crystal	case	method	remark	result
otherwise hydrogen-saturated 2×1 silicon (001) surface	band of the antisymmetric C-H stretch of CH3 bonded to Si (2 modes per cell) at the reacting site after the step SiH3CH3(g) → SiH2CH3* + H* (at the two atoms of one dimer (bare Ge and bare Ge)), simulation cell of 2.4 nm²	r²SCAN+rVV10	the product may have lower forms	d_avg of the bonds involved in the stretching mode 1.093 Å; Cartesian harmonic force constant k coupling the two atoms along their bond 30.3 eV/Å²
amorphous SiO2 surface carrying 4.1 × 10¹⁴ OH/cm²	band of the Si-H stretch of SiH3 bonded to O (the lower in wavenumber of 2 such; one mode per cell) at the reacting site after the step O-H* + SiH3(NiPr2) → O-SiH3* + HNiPr2, simulation cell of 1.5 nm²	PBEsol	one small patch, and a learned potential made the glass; the product may have lower forms	d_avg of the bonds involved in the stretching mode 1.510 Å